Computed values

r2SCAN+U predicts that Mg2Cr2VO2(PO4)3 (space group P1, no. 1) (remark: the magnetic order is undecided) has a magnetic moment per atom of 0.00 μ_B/atom. HSE predicts that MgAlCH (space group R-3m, no. 166) has a magnetic moment per atom of 0.00 μ_B/atom. r2SCAN+rVV10 gives chalcopyrite NaPN2 (space group I-42d, no. 122) a magnetic moment per atom of 0.00 μ_B/atom. r²SCAN gives Cs4AgBr2Cl (space group P4/mmm, no. 123) a magnetic moment per atom of 0.00 μ_B/atom. r²SCAN predicts that intermetallic TiTc3 (space group Fm-3m, no. 225) has a magnetic moment per atom of 0.00 μ_B/atom. r²SCAN gives strontium lanthanum vanadium oxide (Sr2LaV2O7) (space group I4/mmm, no. 139) a magnetic moment per atom of 0.00 μ_B/atom. r²SCAN predicts that ScSi3C3 (space group C2/m, no. 12) has a magnetic moment per atom of 0.00 μ_B/atom. r²SCAN predicts that intermetallic HfZnGa2 (space group P4/mmm, no. 123) has a magnetic moment per atom of 0.00 μ_B/atom. r2SCAN+rVV10 predicts that half-Heusler ScPtSb (space group F-43m, no. 216) has a magnetic moment per atom of 0.00 μ_B/atom. r²SCAN gives Sc2PdSi3 (space group P63/mmc) a magnetic moment per atom of 0.00 μ_B/atom. rev-vdW-DF2 gives Ge2Te3 (space group P63/mmc, no. 194) a magnetic moment per atom of 0.00 μ_B/atom. r²SCAN predicts that intermetallic Sc2HfPt3 (space group Cmcm, no. 63) has a magnetic moment per atom of 0.00 μ_B/atom.